{"formula": "I-42d AgAlSe2(103) on I-42d AgInSe2(103)", "xc": "r²SCAN+rVV10 with HSE06 band edges", "valence band offset of AgAlSe2 with respect to AgInSe2 [eV]": -0.401, "conduction band offset of AgAlSe2 with respect to AgInSe2 [eV]": 1.03}